Calculated properties

barium thallium niobium oxide Ba2TlNbO6 [R-3, no. 148] by MACE-MPA-0 (machine-learned potential) (remark: without LO-TO splitting) → highest zone-center phonon 688 cm-1